| Formula | Symmetry | Functional | Result |
|---|---|---|---|
| Bi1 Mg1 Zr1 | P4/nmm | LAK | density of states within about 0.2 eV of the Fermi energy 0.354 states/eV per atom |
| tetragonal ErOCl | - | PBEsol | maximum atom-resolved spin moment 2.807 Bohr magnetons |
| Ge1 Mg1 S2 | P4/mmm | vdW-DF-cx | bulk elastic modulus 69 GPa |
| PbAl2HfO6 | Amm2 | PBEsol | lowest q = 0 optical phonon frequency ν$_{opt}$ (minus sign if imaginary) 73.96 cm-1; average high-frequency dielectric constant 4.869; energy at which optical absorption first reaches 10 per micrometre 4.303 eV; reflectance R at λ = 589 nm 16.19 %; refractive index at 589 nm 2.347; 589 nm extinction coefficient 0.000 |